Simulation summary

Calculations on barite-type KClO4 with AFQMC on the volume (against r2SCAN) yield an AFQMC volume correction of -2.9 %.
With r2SCAN+U+rVV10, we obtain for NiTiF6 in R-3, no. 148 a formation enthalpy of -3.14 eV per atom.
Calculations on Nowotny–Juza LiMgAs (211) with r2SCAN meta-GGA yield a surface formation energy of 0.93 J m⁻².
With r2SCAN meta-GGA, we obtain for KSnSb in P63mc a magnetic moment per atom of 0.00 Bohr magnetons per atom.